DFT results

Q: What does GGA-PBEsol give for AgBi3S6 (space group P-1, triclinic)?
A: The E_form is -0.23 eV per atom.